Formula	Space group	Case	Theory	Remark	Result
Bi3SbTe6	R-3m, #166	tin substituting for tellurium (Sn_{Te}), chemically ordered alloy, 6c position with a first shell of 3 Bi at a mean radius of 3.07 Å	DD-RSH-CAM	spin-orbit coupling matters here, and is left out; this method missed its lab check	transition level above valence band (0/-2) 0.18 eV; transition level below conduction band (0/-2) 0.38 eV
the reaction SiH2Cl* → SiHCl* + H* on Si/Ti-terminated C54-TiSi2(131) (axes a < b < c)	-	-	rev-vdW-DF2	-	Si-H distance in the transition state (breaking bond) 2.16 Å; magnitude of the transition state's imaginary frequency (rigid slab) 623 cm-1; net Bader charge on the adsorbate in the transition state -0.74 e; zero-point correction to the forward barrier -0.08 eV
amorphous HfO2 with 6.7 OH per nm², then modified (added HF: 0.8 per nm²)	-	recoil ejection of F from the surface, kick along the outward normal to the F atom, which has 1 F-Hf bond to the surface and lies 0.48 Å below the highest atom, 1.19 nm² cell at 0 K, one trajectory after a recoil of 8.904 eV	r2SCAN molecular dynamics	the fragment may still share charge with the slab where its flight was stopped; a learned potential made the glass	greatest force pulling the F back 2.66 eV/Å; rise of the F at the greatest force 0.63 Å; angle of its flight from the normal (as the F comes clear) 13 degrees; kinetic energy of its lateral motion (as the F comes clear) 0.15 eV; kinetic energy of the slab (as the F comes clear) 0.38 eV; largest displacement in the slab (as the F comes clear) 0.45 Å
an O vacancy with added 2 H near the interface of amorphous La2O3 on amorphous SiO2	-	1.6 Å into the amorphous SiO2 from interface 1	HISS	one site in one model; shallow levels aren't counted; the passivant doesn't stay bonded at the defect; the defect moves or rebonds away from this site; its depth differs with its charge	stable charge with the Fermi level at the VBM of amorphous La2O3 4 e; stable charge with the Fermi level at the CBM of amorphous La2O3 0.00 e
clean Mo(110) surface	-	band of the antisymmetric C-H stretch of CH3 bonded to Al (2 modes per cell) at the reacting site after the step AlHMe2 → AlMe2* + H*, cell area 1.1 nm²	rev-vdW-DF2	the product may have lower forms	mean length of the stretching bonds 1.103 Å
amorphous InGaZnO_x (In/Ga/Zn molar ratio 2/3/1)	-	Ga atom (bonded to 5 O; 3.84 Å from the defect) at interstitial H (charge +1; as a hydroxyl; nearest metals Ga at 2.4 Å, Ga at 2.7 Å, Ga at 2.7 Å, Ga at 3.4 Å and In at 3.5 Å)	DFT (r2SCAN)	such values missed their lab check; a learned potential made the glass	quadrupole coupling C_Q of ⁷¹Ga -35.6 MHz; field-gradient asymmetry η 0.38
diamond (carbon)	-	pair made of a magnesium substitutional and a tin substitutional (Mg_{C}–Sn_{C}), charge +1, spin 1/2, about Cs symmetry, nucleus: Mg with 9 C at 1.83 to 2.07 Å and 1 Sn at 2.26 Å, part of the defect, 3.71 Å from the atom with the most spin	r2SCAN on HSE06 geometries	-	quadrupole coupling eQVzz/h of ²⁵Mg -8.23 MHz; net spin on the atom (in its Voronoi cell) 0.014 electrons
hexafluorobutadiene adsorbed on hydroxylated wurtzite ZnO(0001), with 5.6 bridging OH per nm²	-	coverage 0.92 × 10¹⁴ cm⁻², molecular state	ωB97M-V//r2SCAN+rVV10	not checked against measurements; the slab has an unscreened polarization field; a bond of the surface opens	adsorption energy (negative if bound) -2.59 eV